DFT results

We ran PBEsol on HSE06 geometries on the Sc-vacancy pair (ScGa–VN) in wurtzite gallium nitride (charge -1, spin 1, about Cs symmetry, nucleus: Ga with 4 N at 1.94 to 1.95 Å, 5.08 Å from the atom with the most spin) (remark: the ground state is unsure; the sign means little, as η is near 1) and found that its ⁶⁹Ga quadrupole coupling constant is -1.80 MHz.